First-principles data

Compound	Space group	Theory	Lattice constant a [Å]	Lattice constant c [Å]	Density [g/cm³]	Mean distance to the nearest neighbour [Å]
WMoO$_6$	P4/nmm	PBE	5.329	8.149	5.392	1.823